- Co4N (Pm-3m): PBE formation energy 0.1 eV/atom
- CaZrGeO5 (P-1): r2SCAN formation energy -3.0 eV/atom
- rhombohedral PbHgF6 (R-3): PBE formation energy -1.7 eV/atom
- FeRe2O8 (C2/m): r2SCAN+U formation energy -1.8 eV/atom